First-principles data

compound	case	functional	shortest bond from adsorbate Rh to surface Zn [Å]	shortest bond from adsorbate Rh to surface Rh [Å]
atomic Rh adsorbed on Rh(111) precovered with 11.9 Zn per nm²	1.01 nm² cell	rev-vdW-DF2	2.55	2.65